Task: estimate the r2SCAN+rVV10 result for WSnO$_{5}$ (space group Pnna, #52).
Answer: ΔH$_{f}$ -2.06 eV/atom

Q: What does r²SCAN give for Mn3Au (space group P63/mmc)?
A: The density is 9.62 g/cm³, the decomposition energy ΔE$_{d}$ (compound minus competing phases) is 73 meV/atom, the atomisation energy per atom is 3.46 eV/atom and the Fermi-level density of states is 0.48 per eV per atom.

Q: What does r²SCAN give for TiVSi4 (space group P4/mmm)?
A: The density is 4.39 g/cm³, the decomposition energy ΔE$_{d}$ (compound minus competing phases) is 146 meV/atom, the atomisation energy per atom is 5.03 eV/atom and the Fermi-level density of states is 0.45 per eV per atom.

Q: What does r²SCAN give for MoB$_{2}$O$_{6}$ (space group Cm, #8)?
A: The V/N is 12.8 Å3/atom.

Task: estimate the r2SCAN+D4 result for As$_{2}$PoTe$_{2}$ (space group R$\bar{3}$m, #166).
Answer: V/N 29.2 Å3/atom

Task: estimate the r2SCAN+rVV10 result for BiInNa$_{2}$ (space group Fm$\bar{3}$m, #225).
Answer: ΔH$_{f}$ -0.31 eV/atom

Task: estimate the r²SCAN result for GaScO$_{2}$ (space group R3m, #160).
Answer: V/N 14.8 Å3/atom

Task: estimate the a test of r2SCAN's magnetic order (no splitting calculated) result for TcTiO$_{4}$ (space group P$\bar{4}$2$_{1}$m, #113) (remark: not an altermagnet).
Answer: mean AM spin splitting at the HSE06 level 0.000 eV

Task: estimate the r²SCAN result for Sn$_{2}$InTe (space group P$\bar{3}$m1, #164).
Answer: magnetization M 0.00 Bohr magnetons per atom

Q: What does a study of an altermagnet's splitting in HSE06 (with r2SCAN+rVV10's k-mesh correction) give for CrH3 (space group R-3c)?
A: The mean AM spin splitting at the HSE06 level is 0.000 eV.

Q: What does r²SCAN give for a (10$\bar{1}$0)-oriented RuCo surface (space group P6$_{3}$/mmc, #194)?
A: The surface energy per unit area is 2.39 J m-2.

Q: What does HSE give for AgZn2InSe4 (space group I-42m)?
A: The calculated band gap E$_{g}$ is 1.53 eV.

Q: What does r²SCAN give for Ga$_{3}$N$_{2}$ (space group I$\bar{4}$m2, #119)?
A: The V/N is 12.9 Å3/atom.

Q: What does r²SCAN give for BeB$_{2}$N$_{2}$ (space group Pnnm, #58)?
A: The density is 3.08 g/cm³ and the atomisation energy per atom is 5.73 eV/atom.

Task: estimate the r²SCAN result for Fe$_{2}$ThGeC (space group P6$_{3}$/mmc, #194).
Answer: V/N 16.1 Å3/atom

Q: What does PBEsol+DMFT at 600 K with a fixed double counting, paramagnetic give for Heusler GaMnRu$_{2}$ (space group Fm$\bar{3}$m, #225) (double counting: fixed, kelvin: 600)?
A: The DMFT gap in the paramagnetic phase is 0.0 eV, the long-lived local magnetic moment (DMFT) is 2.90 μ_B and the instantaneous local moment (DFT+DMFT) is 3.18 μ_B.

Q: What does r²SCAN give for Fe$_{2}$Mg$_{8}$O$_{11}$ (space group C222, #21)?
A: The modulus of rigidity is 98 GPa and the tensile modulus is 245 GPa.

Task: estimate the r2SCAN+rVV10 result for vanadium pentoxide (space group C2, #5).
Answer: density 3.26 g/cm³ and atomisation energy per atom 5.62 eV/atom
Experiment gives V2O5 (Pmmn) a cohesive energy of 5.68 eV per atom (atomization enthalpy at 298 K, from measured heats, thermochemical cycle). Experiment gives V2O5 (orthorhombic, Pmmn) a density of 3.35 g/cm³.

Q: What does HSE give for Mn$_{2}$ZnCd$_{3}$Lu$_{3}$Tl$_{3}$LiKS$_{13}$ (space group P3m1, #156)?
A: The calculated direct gap E$_{g}$^dir is 2.21 eV.

Q: What does r²SCAN give for RuSb2O6 (space group P42/mnm)?
A: The ΔH$_{f}$ is -1.31 eV/atom.

Task: estimate the HSE06 with spin-orbit coupling result for antiperovskite Sr3PbO (space group Pm-3m).
Answer: HSE06 band gap reduction due to spin-orbit coupling 0.15 eV and E$_{g}$ (HSE06, no SOC) 0.15 eV

Task: estimate the GGA-PBEsol result for Ni$_{2}$ZrSc (space group Fm$\bar{3}$m, #225).
Answer: modulus of rigidity 44 GPa and tensile modulus 119 GPa

Task: estimate the r²SCAN result for CuBiBaF$_{7}$ (space group P4/nmm, #129).
Answer: V/N 14.4 Å3/atom

Q: What does r²SCAN give for GaBe$_{2}$Cu$_{2}$Co$_{2}$Mn (space group P4/mmm, #123)?
A: The V/N is 10.7 Å3/atom.